When SiF3CH3 adsorbed on Ni/Si-terminated NiSi(010) (axes b < a < c) is calculated with RPBE//rev-vdW-DF2 (remark: the same calculation in rev-vdW-DF2 missed its lab check), the adsorption energy (negative if bound) is 0.14 eV and the formation energy (against CH4(g), SiH4(g), HF(g) and H2(g)) is -3.24 eV. When the etch step (*Ge)SiH(OH)2 + H2O(g) → *GeH + SiH(OH)3(g) (H2O breaking the last Si-Ge back bond) on Ge(111), with one H on each top Ge atom (1.25 nm² cell) is calculated with HSE06-D3(BJ)//r2SCAN+rVV10 with a CCSD(T) cluster correction (remark: r2SCAN+rVV10 missed its lab check on barriers), the activation barrier (from the adsorbed state) is 1.20 eV, the transition-state energy (relative to the separated reactants) is 0.83 eV and the reverse barrier (from the adsorbed products) is 1.82 eV. We ran transition-state theory on HSE06-D3(BJ)//r2SCAN+rVV10 on the reaction Y-O-H* + Ti(OMe)4 → Y-O-Ti(OMe)3* + MeOH (next cycle's ligand exchange; following O-H* + YCp3 → O-Y(C5H5)2* + CpH and then O-Y(C5H5)2* + H2O → O-Y(C5H5)(OH)* + CpH and then O-Y(C5H5)(OH)* + H2O → O-Y(OH)2* + CpH; the grafted Y is bonded to three O and one OH of the surface) on low-cristobalite SiO$_{2}$(101) carrying 4.9 single (Q³) SiOH groups per 100 Å² (periodic cell with a 1.63 nm² cross section) (remark: r2SCAN+rVV10 missed its lab check on barriers; a surface group had already gained or lost an atom, unlike in the equation; the products lie above the transition state; the reference surface relaxed to a lower form; the starting fragment isn't quite the equation's) and found that its log10 of the rate constant of crossing the barrier in s⁻¹ (from the adsorbed state, 100 °C) is 1.5, its log10 of the rate constant of crossing the barrier in s⁻¹ (from the adsorbed state, 200 °C) is 3.9, its log10 of the rate constant of crossing the barrier in s⁻¹ (from the adsorbed state, 300 °C) is 5.4 and its log10 of the rate constant of crossing the barrier in s⁻¹ (from the adsorbed state, 400 °C) is 6.5. We ran HSE06-D3(BJ)//r2SCAN+rVV10 on the reaction GaCl(g) + NH2* → NH(GaHCl)* (insertion in a surface bond) at a surface In atom on H-precovered InN(0001), reaction site excepted (H-covered to 0.75 monolayer, next to an H-covered In, 1.30 nm² periodic surface cell) (remark: not checked against measurements; other bonds change too; the surface rearranged as it relaxed) and found that its activation barrier (from the start of the path) is 3.03 eV, its transition-state energy (relative to the separated reactants) is 1.05 eV and its reverse barrier is 2.28 eV. We ran r2SCAN meta-GGA on As on N's site next to B on Ga's site in wurtzite GaN [P63mc] (charge +1, Cs symmetry, local vibrational mode: the 5th highest of 7, mainly a stretch of As-B, in a phonon gap) (remark: its lab check passed, but had no case like this) and found that its harmonic wavenumber is 456 cm-1, its harmonic wavenumber (¹⁰B in place of ¹¹B at the defect's B) is 463 cm-1 and its harmonic wavenumber (¹⁵N in place of ¹⁴N at an N 1.58 Å from the defect's B) is 450 cm-1. We ran harmonic transition-state theory on rev-vdW-DF2 on the reaction CH2CHCHCCH2* → CH2CCHCCH2* + H* on Al/Cu-terminated η2-CuAl(001) (axes b < c < a) (remark: this method missed its lab check on barriers) and found that its log10 of the forward rate constant in s⁻¹ (200 °C) is -0.3, its log10 of the forward rate constant in s⁻¹ (300 °C) is 2.1, its log10 of the forward rate constant in s⁻¹ (400 °C) is 3.7, its log10 of the backward rate constant in s⁻¹ (300 °C, per site at unit coverages) is 6.6 and its log10 of the reaction probability per collision from the gas (300 °C) is 0.0. We ran transition-state theory on RPBE with r2SCAN+rVV10's prefactor on a single Pd adatom at a close-packed step of Mo(110) (remark: the same calculation in r2SCAN+rVV10 missed its lab check on barriers; the prefactor is assumed, and may be tenfold off) and found that its rate per path of descending the step by exchange (25 °C) is 1.2e-06 s⁻¹, its rate per path of descending the step by exchange (100 °C) is 0.0053 s⁻¹, its rate per path of descending the step by exchange (250 °C) is 72 s⁻¹ and its rate per path of descending the step by exchange (400 °C) is 14000 s⁻¹. We ran r2SCAN meta-GGA on h-BN-like bulk ZnO (layers kept flat) with 8.33% of the cations replaced by Li and 4.17% of the O atoms removed for charge compensation (fully relaxed Zn$_{44}$Li$_{4}$O$_{46}$ supercell, one special quasi-random structure) (remark: not checked against measurements) and found that its lattice constant a is 3.431 Å and its lattice constant c is 4.405 Å. When an In atom (with a share of the trapped electrons; neighbours O at 2.12, 2.19, 2.23 and 2.30 Å; nearest metal In at 2.84 Å; 4.78 Å from the defect) at an O vacancy holding one H (charge -1; as H on metal; the missing O was bonded to 4 In; nearest metals In at 2.0 Å, In at 2.2 Å, In at 2.3 Å, In at 2.6 Å and Zn at 3.5 Å) in amorphous In-Zn oxide (In:Zn = 2:1) is calculated with LAK on r2SCAN geometries (remark: such values missed their lab check, which had only other elements; a learned potential made the glass; it may ionize in a larger cell; metals trap two of the electrons, and in HSE06 such forms are almost never as stable as charge +1), the quadrupole coupling C_Q of ¹¹⁵In is -227 MHz and the field-gradient asymmetry η is 0.08. When yttrium at the aluminum position complexed with germanium at the aluminum position in sapphire (Al$_{2}$O$_{3}$) (charge 0, spin 1/2, about C3 symmetry, nucleus: O with 3 Al at 1.84 to 1.96 Å and 1 Ge at 1.98 Å, 1.98 Å from the atom with the most spin, mean of 3 alike) is calculated with HSE06 hybrid DFT (remark: this charge is never the stable one), the net p spin on the atom (in its PAW sphere) is 0.088 electrons. We ran self-consistent HSE06 on r2SCAN+rVV10 geometries on a slab of Pca2_1 Hf$_{0.5}$Zr$_{0.5}$O$_{2}$(001) in contact on both sides with the (001) surface of short-circuited rhodium electrodes (single-domain ordered-alloy film of 8 cation layers, abrupt interfaces, fcc-Rh coherently strained to the film, cubic fluorite as the polarization reference) (remark: the same calculation in HSE06 missed its lab check; the electrode is strained by up to 6.2%; an electrode reconstructed; a hybrid is unreliable in the metal) and found that its electron barrier (interface that the polarization points away from) is 2.65 eV, its electron barrier (interface that the polarization points toward) is 3.34 eV, its hole barrier (interface that the polarization points away from) is 3.12 eV and its hole barrier (interface that the polarization points toward) is 2.42 eV. We ran HISS on Cu_In with added H near the a-HfO$_{2}$/a-In$_{2}$O$_{3}$ interface (3.2 Å into the a-In$_{2}$O$_{3}$ from interface 1) (remark: one site in one model; a metastable level in HSE06; its depth differs with its charge; not checked against measurements) and found that its transition level above valence band of amorphous In2O3 (+1/0) is 1.46 eV. When antisite phosphorus on the indium sublattice complexed with magnesium at the indium position in ZB InP (charge -1, C1 symmetry, local vibrational mode: the 3rd highest of 14 found about its light atoms) is calculated with PBEsol at r2SCAN's lattice (remark: further local modes may be missing), the harmonic wavenumber (64-site cell, one k-point) is 363 cm-1. When polar o-HfO$_{2}$ co-doped on the cation sublattice with Si (6.25%) and Sn (6.25%) (zero pressure, single Hf$_{28}$Si$_{2}$Sn$_{2}$O$_{64}$ SQS realization, uniform (no nucleation or domain walls) switching via Pbcm with through-plane O displacement past the cations) is calculated with HSE06 on r2SCAN+rVV10 geometries (remark: not checked against measurements; the polar phase is strongly distorted), the switching barrier is 210.8 meV per formula unit. We ran CCSD(T)//ωB97X-D3(BJ) on the gas-phase dissociative ionization e⁻ + GeH3(NEt2) → GeH3 + NEt2⁺ (rearranged) + 2 e⁻ (remark: not checked against measurements) and found that its thermochemical threshold energy at 0 K is 8.15 eV. When the reaction NMe2* → MeN=CH2* + H* (ligand's decomposition on a metal; following HNMe2 → NMe2* + H) on adsorbate-free W(110) (1.13 nm² slab cell) is calculated with RPBE//r2SCAN+rVV10, the activation barrier is 0.55 eV and the reverse barrier is 1.27 eV. When an O atom (bonded to 3 Ga at 1.86 to 1.91 Å) in amorphous InGaZnO_x (In/Ga/Zn molar ratio 1/4/1) (quenched, defect-free, sample ID 3) is calculated with r2SCAN meta-GGA (remark: such values missed their lab check; a learned potential made the glass), the quadrupole coupling C_Q of ¹⁷O is 5.34 MHz and the field-gradient asymmetry η is 0.44. We ran HSE06 on r2SCAN geometries on an O atom (bonded to 1 Ga and 2 Zn; 3.58 Å from the defect) at interstitial H (charge +1; as a hydroxyl; nearest metals Ga at 2.4 Å, Zn at 2.4 Å, Ga at 2.6 Å, Ga at 3.1 Å and Ga at 3.3 Å) in gallium zinc oxide (amorphous, 2 Ga per 1 Zn) (remark: such values missed their lab check; a learned potential made the glass) and found that its quadrupole coupling C_Q of ¹⁷O is 5.52 MHz. When a chlorine interstitial in WC [P$\bar{6}$m2] (most stable configuration, Cl on the site of a displaced C atom, 6 W and 9 C neighboring Cl, host C left off lattice positions) is calculated with r2SCAN meta-GGA (remark: rough, from a coarse k-mesh), the relaxation volume is 16.3 Å³. We ran optB88-vdW//rev-vdW-DF2 on AlI$_{3}$ on the Al/Rh-terminated (110) surface of RhAl at an initial Cl coverage of 5.9 atoms nm⁻² (simulation cell of 1.01 nm² in the surface plane) (remark: the same calculation in rev-vdW-DF2 missed its lab check on clean surfaces; an adsorbate has partly split; a ligand has nearly left the adsorbed molecule; an adsorbed state may be short-lived; it may split as it lands) and found that its change in adsorption energy from the clean surface (positive if weaker) is 1.03 eV. When a Cl atom (in Cl3Si; bonded to Si; one of 3 alike) of the adsorbed product of the step SiCl3* → SiCl2* + Cl* (earlier: Si2Cl6 dissociates at its bond to SiCl3; SiCl3 = trichlorosilyl) on clean (0001) surface of β-Si$_{3}$N$_{4}$ (coverage 0.67 × 10¹⁴ cm⁻²) is calculated with r2SCAN+rVV10 (remark: the surface is metastable, as it has a lower form; the product may have lower forms), the bond length Cl-Si is 2.03 Å and the height above the adsorbate-free surface's top heavy atom is 2.2 Å. We ran r2SCAN+rVV10 on a C atom (bonded to 3 H and C; one of 3 alike) of intact adsorbed GaEt3 on Si(100)-2×1 surface saturated with H–Si–Si–NH$_{2}$ dimers, all oriented the same way within a row (coverage 0.85 × 10¹⁴ cm⁻²) and found that its shortest bond length C-H is 1.09 Å, its longest bond length C-H is 1.10 Å, its bond length C-C is 1.53 Å and its height above the adsorbate-free surface's top heavy atom is 2.3 Å. When hafnium at the yttrium position complexed with calcium at the yttrium position in cubic Y$_{2}$O$_{3}$ [Ia$\bar{3}$] (ground-state configuration in each charge state) is calculated with HSE06 hybrid DFT (remark: not checked against measurements), the change in formation energy at a hydrostatic volume change of -1.5% (charge 0) is -82 meV, the change in formation energy at a hydrostatic volume change of +1.5% (charge 0) is 77 meV, the change in formation energy at -2% biaxial strain in the (001) plane in the most favourable orientation (charge 0) is -133 meV, the change in formation energy at +2% biaxial strain in the (001) plane in the most favourable orientation (charge 0) is 89 meV, the change in formation energy at -1% strain under uniaxial stress along [110] in the most favourable orientation (charge 0) is -41 meV and the change in formation energy at +1% strain under uniaxial stress along [110] in the most favourable orientation (charge 0) is 1 meV. We ran B3LYP-D4/C-PCM with 12 explicit outer waters on Fe(C$_{2}$H$_{5}$O$_{7}$P$_{2}$)(H$_{2}$O)$_{4}$⁻ (aq) (octahedral, quintet, ligand bound by 2 phosphoryl O, protonated at alcohol O and phosphoryl O; ligand, in any protonation state: 1-hydroxyethane-1,1-diphosphonate) and found that its mean bond length from Fe to the ligand's phosphoryl O is 2.132 Å, its mean bond length from Fe to water is 2.196 Å, its number of hydrogen bonds donated to the outer waters is 5 and its number of hydrogen bonds accepted from the outer waters is 10. We ran r2SCAN meta-GGA on Hf on Si's site near the interface of monoclinic HfO2(001) on amorphous SiO2 (1.6 Å into the amorphous SiO2 from interface 2, at a site bonded to 4 O) (remark: one site in one model; one charge is only metastable; includes a wider rearrangement of the stack; its depth differs with its charge; the same calculation in HSE06 missed its lab check) and found that its transition level above valence band of monoclinic HfO2 (+1/0) is -1.02 eV. We ran DD-PBE0 on V_O in a-In-Ga-Zn-O (In:Ga:Zn = 3:2:1) (E$_{F}$ at CBM, ½O$_{2}$ as reference state, 174-atom structure no. 6) (remark: a learned potential made the glass; not checked against measurements) and found that its formation energy at the most stable site (charge +2) is 2.33 eV. When AlF$_{2}$_ads → AlF_ads + F_ads on aluminum-terminated Ni$_{2}$Al$_{3}$(10$\bar{1}$1) is calculated with r2SCAN+rVV10//rev-vdW-DF2 (remark: this method puts whole depositions too far uphill), the reaction energy (each species adsorbed separately) is -0.27 eV. We ran r2SCAN meta-GGA on an O atom (bonded to 2 In and 2 Ga at 1.91 to 2.20 Å) in indium gallium oxide (amorphous, 1 In per 1 Ga) (quenched, defect-free, sample ID 6) (remark: such values missed their lab check; a learned potential made the glass) and found that its quadrupole coupling C_Q of ¹⁷O is 2.37 MHz and its field-gradient asymmetry η is 0.89. We ran ωB97M-V/SMD//B3LYP-D4 with 12 explicit outer waters on aqueous [V(C2O4)(H2O)4]⁺ (octahedral, triplet, ligand bound by 2 carboxyl O; ligand, in any protonation state: oxalate) and found that its total intrinsic atomic orbital charge on the outer waters is 0.49 e. When a Mo atom (bonded to 6 F, and to O of the surface) of intact adsorbed MoF6 on bare wurtzite ZnO(10$\bar{1}$0) surface (coverage 0.75 × 10¹⁴ cm⁻²) is calculated with r2SCAN ΔSCF on r2SCAN+rVV10 geometries (remark: not checked against measurements; at best metastable, as a reacted form is lower; a bond of the surface opens; less sure, as electrons probably drifted into a level that the hole pulls down; less sure for a transition metal in a compound), the core-level Mo 3d5/2 binding-energy shift (relative to Mo bonded to 6 F in gaseous MoF6) is -4.62 eV and the final-state (screening) part of the Mo 3d5/2 shift (relative to Mo bonded to 6 F in gaseous MoF6) is -2.96 eV. We ran DFT-LDA on P21/c HfO$_{2}$ co-doped with 12.5% La and 6.25% Si on the cation sublattice, charge-compensated by vacancies on 3.12% of O sites (fully relaxed Hf$_{26}$La$_{4}$Si$_{2}$O$_{62}$ supercell, one special quasi-random structure) (remark: not checked against measurements; a more distorted form of the stress-free monoclinic phase is lower) and found that its shortest edge of the pseudocubic cell is 5.135 Å, its middle edge of the pseudocubic cell is 5.137 Å and its longest edge of the pseudocubic cell is 5.292 Å. When WO$_{2}$Cl$_{2}$* → WO$_{2}$Cl* + Cl* over Si-terminated tetragonal WSi$_{2}$(112) in the presence of 4.8 CH$_{3}$ per nm² (simulation cell of 1.24 nm² in the surface plane) is calculated with r2SCAN+rVV10//rev-vdW-DF2 (remark: the same calculation in rev-vdW-DF2 missed its lab check on clean surfaces' barriers; the surface itself rearranges; the layer rearranges into a higher form than its reference, and a lower one may exist; the barrier may be far too high, as the path may not begin at the reactant's lowest pose; the saddle has no imaginary mode on a rigid slab), the activation barrier from the adsorbed reactant is 1.41 eV.